Computed values

r2SCAN ΔSCF on r2SCAN+rVV10 geometries predicts that an F atom (in a molecule with no bond to the surface; bonded to C; one of 8 alike) of intact adsorbed octafluorocyclobutane on amorphous Al2O3 with 7.2 OH per nm² (coverage 0.90 per nm²) (remark: not checked against measurements; one small patch, and a learned potential made the glass; the surface is metastable, as it has a lower form; a bond of the surface opens) has a core-level F 1s binding-energy shift (relative to F bonded to C in gaseous C4F8) of -1.33 eV, an initial-state part of the F 1s shift (relative to F bonded to C in gaseous C4F8) of -0.17 eV and a final-state (screening) part of the F 1s shift (relative to F bonded to C in gaseous C4F8) of -1.16 eV.
r2SCAN+rVV10//rev-vdW-DF2 gives atomic H adsorbed on Al-terminated θ-CuAl2(001) precovered with 13.7 H per nm² (1.83 nm² of surface per periodic cell) (remark: the same calculation in rev-vdW-DF2 missed its lab check on clean surfaces; the surface itself rearranges; may include a further rebuilding of the surface; the clean surface's cell may differ in width) a change in adsorption energy from the clean surface (positive if weaker) of -0.07 eV.
r2SCAN ΔSCF on HSE06 geometries gives a Ga atom (bonded to 1 O at 1.81 Å and 3 As at 2.55 to 2.65 Å; bonded to the added O; 2.0 Å into the In0.5Ga0.5As from the interface) at an As dangling bond (backed by one Al, one Ga and one In) with O in place of the As (charge 0; 0.7 Å into the In0.5Ga0.5As from the interface) in a stack of Al2O3 on As-terminated In0.5Ga0.5As(001) (remark: atoms' shifts narrowly missed their lab check; one small model of the interface; the alloy is an ordered stand-in) a core-level Ga 2p binding-energy shift (relative to the same atom without the defect) of -0.07 eV.
rev-vdW-DF2 gives SiHCl2 adsorbed on a silicon-terminated NbSi2(10-12) slab precovered with 11.7 fluorine atoms per nm² (1.53 nm² of surface per periodic cell) (remark: the surface itself rearranges; the layer has a lower arrangement that the search missed; may include a further rebuilding of the surface) a shortest bond from adsorbate Si to surface Si of 2.34 Å, a shortest bond from adsorbate Cl to surface Nb of 2.76 Å, a longest Cl-Si bond length within the adsorbate of 2.15 Å and a Si-H bond length within the adsorbate of 1.49 Å.
RPBE on r2SCAN geometries gives the Ga PKA in GaSb (F-43m) (primary knock-on atom with 4 bonds to Sb, given 24.8 eV of kinetic energy along [-1 0.15 0.55], 46° from head-on with a bonded neighbor, aimed 1.2 Å wide of the Sb atom 4.9 Å ahead, one 144-atom simulation at 0 K) (remark: not checked against measurements) a potential energy over the perfect crystal's (at the trajectory's highest frame) of 17.42 eV.
binary-encounter-Bethe (BEB) theory on G0W0 levels//ωB97X-D3(BJ) gives gaseous BiH (name: bismuth monohydride) (remark: not checked against measurements) a total electron-impact ionization cross section at 10 eV of 0.544 Å², a total electron-impact ionization cross section at 12 eV of 1.40 Å², a total electron-impact ionization cross section at 15 eV of 2.65 Å², a total electron-impact ionization cross section at 20 eV of 4.07 Å², a total electron-impact ionization cross section at 30 eV of 5.54 Å² and a total electron-impact ionization cross section at 50 eV of 6.00 Å².
PBEsol on rescaled r2SCAN geometries gives vacancy-trapped sulfur in Ta (P4_2/mnm) (lowest-energy Ta site, thermal-equilibrium vacancies, p(S2) = 1 bar, no compound formed) (remark: not checked against measurements; beyond the dilute limit, so only a formal value) a log10 of the solubility in S atoms per host atom (100 °C) of 15.9, a log10 of the solubility in S atoms per host atom (400 °C) of 6.4 and a log10 of the solubility in S atoms per host atom (800 °C) of 2.1.
RPBE gives B interstitial at the Σ3 (111)[1-10] symmetric tilt grain boundary in CsCl-type NiAl (solute coverage of one atom per 0.57 nm²) (remark: not checked against measurements; the fracture surfaces are metastable) a Rice-Wang change in the work of separation per solute atom (negative if embrittling) (solute left where the cleavage finds it) of -0.94 eV.
DFT (r2SCAN) gives a Ga atom (bonded to 4 O; 3.62 Å from the defect) at an O vacancy holding one H (charge +1; as H on metal; the missing O was bonded to 1 In and 2 Ga; nearest metals Ga at 1.6 Å, In at 2.2 Å, Ga at 2.8 Å, In at 3.4 Å and Ga at 3.6 Å) in amorphous oxide of In and Ga in the atomic ratio 1:1 (remark: not checked against measurements; a learned potential made the glass; includes a lasting rearrangement of the glass; without the cell's charged background, about 0.2 eV higher per unit of positive charge; with the core hole its sign may differ) an initial-state Ga 1s binding-energy shift (relative to its element's mean in the defect-free film) of 0.21 eV and an initial-state Ga 1s binding-energy shift (relative to the same atom without the defect) of 0.22 eV.
binary-encounter-Bethe (BEB) theory on G0W0 levels//ωB97X-D3(BJ) predicts that gaseous Ge(OAc)2 (name: bis(acetato)germanium) (remark: not checked against measurements) has an electron-impact ionization rate coefficient (Maxwellian electrons, kT = 2 eV) of 3.1e-16 m³/s, an electron-impact ionization rate coefficient (Maxwellian electrons, kT = 3 eV) of 2.8e-15 m³/s, an electron-impact ionization rate coefficient (Maxwellian electrons, kT = 5 eV) of 2e-14 m³/s and an electron-impact ionization rate coefficient (Maxwellian electrons, kT = 10 eV) of 1.1e-13 m³/s.
rev-vdW-DF2 gives SiH4 on Si-terminated MnP-type RhSi(011) (cell axes b < a < c) pre-covered with 15.2 Si/nm² (1.58 nm² of surface per periodic cell) a Si-H bond length within the adsorbate of 1.49 Å.
rev-vdW-DF2//r2SCAN+rVV10 gives the ligand transfer F* + AlH(CH3)2 → H* + AlF(CH3)2, which hands H to a top In atom (originally bonded to 3 O and 3 F) on fluorinated bixbyite In2O3(111), with 3.4 F per nm² (1.78 nm² cell) (remark: not checked against measurements) a reaction energy (from the separated reactants to the separated products) of -0.43 eV, a reaction energy (from the separated reactants to the adsorbed products, before desorption) of -1.56 eV and a desorption energy of the gaseous product of 1.12 eV.
hybrid DFT (HSE06) predicts that Ni replacing Al (Ni_{Al}) in AlN (charge 0, spin 3/2, about C3v symmetry, nucleus: Al with 4 N at 1.88 to 1.90 Å, 3.11 Å from the atom with the most spin, mean of 6 alike) (remark: the isotropic part lacks core polarization) has a principal ²⁷Al hyperfine value (smallest in size) of -0.20 MHz, a principal ²⁷Al hyperfine value (middle in size) of 0.29 MHz and a principal ²⁷Al hyperfine value (largest in size) of 1.80 MHz.
HSE06 on r2SCAN geometries predicts that an O atom (bonded to 3 Ga at 1.79 to 1.95 Å) in amorphous Ga2O3 (defect-free, quenched sample 8) (remark: such values missed their lab check; a learned potential made the glass) has a quadrupole coupling C_Q of ¹⁷O of 5.28 MHz.
RPBE on rescaled r2SCAN geometries predicts that the bound Cl–vacancy pair, with the vacancy on the Nb site, in CNb (Fm-3m) (Cl in a Nb vacancy surrounded by 5 Nb and 9 C, C host atoms displaced from ideal sites, vacancy creation included, Cl supplied from Cl2 gas, removed Nb to pure Nb) (remark: not checked against measurements; the defect's cell may have distorted, which slightly raises its energy) has a solution energy (without zero-point energy) of 6.30 eV and a solution energy (with zero-point energy from r2SCAN) of 6.34 eV.
rev-vdW-DF2 on r2SCAN+rVV10 geometries gives lone cesium atom on a free-standing one-layer InSe membrane with one missing Se atom in the top face (remark: the same calculation in r2SCAN+rVV10 missed its lab check) a binding energy (at its deepest site, against the free atom, positive if bound) of 2.42 eV and an energy relative to an adatom on the pristine sheet (at its deepest site) of -0.50 eV.
PBEsol on r2SCAN geometries predicts that Ta migration by the vacancy mechanism in OsAl (Pm-3m) (starting from Ta on Os's site and a vacancy of Os, whose lowest pair has Ta moved to Al's site) (remark: not checked against measurements; an upper bound; activation energies built on it missed their lab check) has a migration barrier (in all three dimensions) of 3.63 eV and a top of the highest hop in which the guest moves (above the lowest guest-vacancy pair) of 2.32 eV.
DFT (r2SCAN) gives Hf0.5Zr0.5O2:(Al,P) in the polar Pca2₁ phase, on 3.12% and 3.12% of cation sites respectively (zero external stress, one Hf15Zr15AlPO64 SQS supercell, one domain, index 1 for the long axis and 3 for the polar axis, pointing along P relative to fluorite) (remark: not checked against measurements; uncertain, as one strain is very soft) a piezoelectric constant d33 of -1.7 pm/V, a piezoelectric constant d31 of -7.3 pm/V, a piezoelectric constant d32 of -2.3 pm/V, a piezoelectric constant d15 of -8.0 pm/V and a piezoelectric constant d24 of 6.2 pm/V.
r2SCAN-D4//ωB97X-D3(BJ) gives the bimolecular gas-phase exchange SiHI2CH3 + Al(CH3)3 → SiI2(CH3)2 + AlH(CH3)2 (remark: not checked against measurements) a reaction enthalpy at 298 K of -10.6 kJ/mol.
G0W0@ωB97X-D3(BJ)//ωB97X-D3(BJ) predicts that gaseous W(NtBu)2(NMe2)2 (name: bis(tert-butylimido)bis(dimethylamido)tungsten (BTBMW)) (remark: not checked against measurements) has a binding energy of occupied level 1 (counted from the highest, with levels of like energy grouped) of 7.4 eV, a binding energy of occupied level 2 (counted from the highest, with levels of like energy grouped) of 8.4 eV, a binding energy of occupied level 3 (counted from the highest, with levels of like energy grouped) of 8.7 eV, a binding energy of occupied level 4 (counted from the highest, with levels of like energy grouped) of 9.5 eV, a binding energy of occupied level 5 (counted from the highest, with levels of like energy grouped) of 9.9 eV and a binding energy of occupied level 6 (counted from the highest, with levels of like energy grouped) of 11.8 eV.
harmonic transition-state theory on RPBE//rev-vdW-DF2 gives the reaction AlH3(N(CH3)3)* → AlH2(N(CH3)3)* + H* on Al-terminated Al3Ti(110) precovered with 6.4 I per nm² (1.4 nm² of surface per periodic cell) (remark: an adsorbed state may be short-lived; the layer has a lower arrangement that the search missed; may be too fast, as any rise to the separated fragments isn't counted; the reactant is unbound in this method, so this means little) a log10 of the forward rate constant in s⁻¹ (200 °C) of 12.3, a log10 of the forward rate constant in s⁻¹ (300 °C) of 12.5 and a log10 of the forward rate constant in s⁻¹ (400 °C) of 12.6.
LDA on r2SCAN+rVV10 geometries predicts that a free-standing (010) film of 6 cation layers cut from polar orthorhombic (Pca21) ZrO2 (polar axis c, with 2 HF taken up on each face per 27 Å² cell) (remark: not checked against measurements; sensitive to the arrangement of H) has a magnitude of the difference between its faces' vacuum levels of 0.00 eV.
r2SCAN+rVV10 gives the band of the bend of SiH bonded to three Si (2 modes per cell) beside the reacting site before the step H2O(g) → OH* + H* (at two bonded surface atoms (bare Si and bare Si)) on otherwise H-terminated Si(110) (cell covering 1.3 square nanometres) a harmonic wavenumber (intensity-weighted mean) of 626 cm-1 and a harmonic wavenumber with D in place of H of 469 cm-1.
PBEsol ΔSCF on r2SCAN+rVV10 geometries predicts that a surface Rh atom (bonded to 9 Rh, and to Cl of the adsorbate; level with the adsorbate-free surface's top heavy atom; one of 4 alike) beside the adsorbed product of the step SiCl4 → SiCl3* + Cl* on bare Rh(111) (coverage 1.01 per nm²) (remark: its lab check passed, but had no case like this; the product may have lower forms) has a core-level Rh 3d5/2 binding energy (from the Fermi level, calibrated to one measured line) of 306.88 eV and a core-level Rh 3d5/2 binding-energy shift (relative to the substrate's own line) of -0.33 eV.
HSE06 on r2SCAN geometries predicts that an O atom (bonded to 3 Ga; 3.65 Å from the defect) at interstitial H (charge +1; as a hydroxyl; nearest metals Ga at 2.3 Å, Ga at 2.5 Å, Ga at 2.5 Å, Ga at 2.7 Å and Ga at 3.2 Å) in amorphous In-Ga oxide (In:Ga = 1:5) (remark: such values missed their lab check; a learned potential made the glass) has a quadrupole coupling C_Q of ¹⁷O of 5.65 MHz.
rev-vdW-DF2 gives H* on Al/Ir-terminated IrAl(110) with 5.9 Al(CH3)* per nm² (1.02 nm² of surface per periodic cell) a shortest bond from adsorbate H to surface Ir of 1.64 Å.
LAK on r2SCAN geometries gives an O atom (bonded to 1 Ga and 2 Zn; 2.86 Å from the defect) at an O vacancy holding one H (charge +1; as H on metal; the missing O was bonded to 2 In and 2 Zn; nearest metals Zn at 2.0 Å, In at 2.1 Å, In at 2.4 Å, Zn at 2.5 Å and Zn at 3.5 Å) in In-Ga-Zn oxide (amorphous, 2:1:3 metal atomic ratio) (remark: such values missed their lab check; a learned potential made the glass) a quadrupole coupling C_Q of ¹⁷O of 4.24 MHz.
hybrid DFT (HSE06) gives interstitial Co in stibnite Sb2S3 (Pnma) (remark: a lower state may be missing; less sure for a partly filled d or f shell; a charge may not be stable; an unsure finite-size correction; this method missed its lab check) a transition level above valence band (0/-5) of 1.60 eV and a transition level below conduction band (0/-5) of 0.24 eV.
PBEsol ΔSCF on r2SCAN+rVV10 geometries gives a surface O atom (bonded to Zn and Ga, and to Ta of the adsorbate; 0.6 Å below the adsorbate-free surface's top heavy atom) beside the adsorbed product of the step O-H* + Ta(NtBu)(NEt2)3 → O-Ta(NtBu)(NEt2)2* + HNEt2 on amorphous InGaZnO4 bearing 6.9 OH groups per square nanometer (adsorbed at an areal density of 0.86/nm²) (remark: its lab check passed, but had no case like this; one small patch, and a learned potential made the glass; the surface is metastable, as it has a lower form; the product may have lower forms) a core-level O 1s binding energy (from the vacuum level of the adsorbate-free surface, calibrated to one measured line) of 534.68 eV and a core-level O 1s binding-energy shift (relative to the substrate's own line) of 0.04 eV.
RPBE on r2SCAN geometries predicts that dissolved Sn in TiC (Fm-3m) (rich limits set by the pure elements or spontaneous vacancies, ignoring other compounds) (remark: not checked against measurements) has an equilibrium activation energy of diffusion as an interstitial, from its most stable site (Ti-rich) of 8.58 eV and an equilibrium activation energy of diffusion as an interstitial, from its most stable site (C-rich) of 9.09 eV.
TASK predicts that an O vacancy near the interface of amorphous Al2O3 on ZnO(11-20) (5.3 Å into the amorphous Al2O3 from interface 1, at a site bonded to 3 Al) (remark: one site in one model; includes a wider rearrangement of the stack; not converged with the cell's size; a lower structure may be missing; the same calculation in HSE06 missed its lab check) has an effective correlation energy U (charge +1) of -1.90 eV.
PBEsol on rescaled r2SCAN geometries predicts that an extra F atom in amorphous WN (mean over cells, most stable site half filled in equilibrium with ideal F2 gas) (remark: not checked against measurements; a cell of the glass isn't fully settled; a most stable site has a host atom moved to another place, and a lower one may have been missed; a learned potential made the glass) has a log10 of the gas pressure in bar (25 °C) of -76.6, a log10 of the gas pressure in bar (100 °C) of -59.4 and a log10 of the gas pressure in bar (400 °C) of -29.1.